Simulation summary

O8Sb2ScTl (Cmmm); r²SCAN; E_f: -1.86 eV per atom